Calculated properties

At the DFT (LDA) level, K2In3 [I4/mmm] (remark: doubtful: it includes the strain energy of another functional's geometry) shows a ΔH_f of -0.17 eV atom⁻¹. According to DFT-HSE06, ScV4Ru5 [P4/mmm] (remark: doubtful: it includes the strain energy of another functional's geometry) has a ΔH_f of -0.46 eV atom⁻¹. According to MACE-MPA-0 (machine-learned potential), C14 TaCo₂ has a ΔH_f of -0.22 eV atom⁻¹. According to DFT-PBEsol, Ba6Sr8Ni [R-3] has a ΔH_f of 0.00 eV atom⁻¹. At the DFT-HSE06 level, Sr2CuPAs [Cmc21] (remark: doubtful: it includes the strain energy of another functional's geometry) shows a ΔH_f of -0.88 eV atom⁻¹. According to MACE-MPA-0 (machine-learned potential), Fe₂Co₃Ni₂ intermetallic [C2/m, No. 12] has a ΔH_f of -0.01 eV atom⁻¹. At the rSCAN level, In₃Au intermetallic [Fm3̄m, No. 225] (remark: doubtful: it includes the strain energy of another functional's geometry) shows a ΔH_f of 0.01 eV atom⁻¹. At the vdW-DF-cx level, vanadium molybdenum oxide (V₂MoO₆) [P4₂/mnm, No. 136] (remark: doubtful: it includes the strain energy of another functional's geometry) shows a ΔH_f of -2.35 eV atom⁻¹. According to N12, RuIr₃Pt₂Ni₂Si₈ [Cm, No. 8] has a ΔH_f of -0.75 eV atom⁻¹. According to SevenNet-0 (machine-learned potential), SrTeF₆ [C2/m, No. 12] has a ΔH_f of -2.72 eV atom⁻¹. At the DFT-PBEsol level, ZrTiAs₂Te₂ [Imm2, No. 44] shows a ΔH_f of -0.85 eV atom⁻¹. According to MACE-MPA-0 (machine-learned potential), WSTe [F-43m] has a ΔH_f of -0.46 eV atom⁻¹. At the vdW-DF level, Sr₃In₄Al₂ intermetallic [C2/m, No. 12] (remark: doubtful: it includes the strain energy of another functional's geometry) shows a ΔH_f of -0.42 eV atom⁻¹. At the MS0 level, titanium niobium tantalum carbide (Ti₅NbTa₂C₆) [Amm2, No. 38] (remark: doubtful: it includes the strain energy of another functional's geometry) shows a ΔH_f of -0.73 eV atom⁻¹. At the optB88-vdW level, zirconium niobium aluminum carbide (ZrNb₃Al₂C₂) [P3m1, No. 156] (remark: doubtful: it includes the strain energy of another functional's geometry) shows a ΔH_f of -0.64 eV atom⁻¹. According to DFT-HSE06, Mg₂Hg₄MnZnTe₈ [I4̄2m, No. 121] has a ΔH_f of -0.56 eV atom⁻¹. At the DFT-r2SCAN level, MnCo4Ni8 [C2/m] shows a ΔH_f of -0.03 eV atom⁻¹. At the SevenNet-l3i5 (machine-learned potential) level, an atomically thin sheet of Hf₂Ti₂Se₅Te₃ [Pm, No. 6] (1-layer slab) (remark: doubtful: it includes the strain energy of another functional's geometry) shows a ΔH_f of -1.06 eV atom⁻¹. At the LAK level, hafnium palladium antimonide (Hf₆PdSb) [Pm3̄, No. 200] (remark: doubtful: it includes the strain energy of another functional's geometry) shows a ΔH_f of -0.18 eV atom⁻¹. At the DFT-PBEsol level, hafnium niobium boride (HfNb₂B₄) [Immm, No. 71] shows a ΔH_f of -0.94 eV atom⁻¹. At the DFT-PBEsol level, TiTa2Nb3Ge3 [R3] shows a ΔH_f of -0.03 eV atom⁻¹. According to PET-MAD-S 1.6 (machine-learned potential), Mo₃PtSe₃STe₄ [Cm, No. 8] has a ΔH_f of -0.50 eV atom⁻¹. According to RPA@r²SCAN, barium tin oxide (BaSnO₃) [R3̄c, No. 167] (remark: doubtful: it includes the strain energy of another functional's geometry) has a ΔH_f of -2.53 eV atom⁻¹. According to DFT-r2SCAN, tin cadmium mercury sulfide (Sn₄CdHg₃S₈) [P3̄m1, No. 164] has a ΔH_f of -0.32 eV atom⁻¹.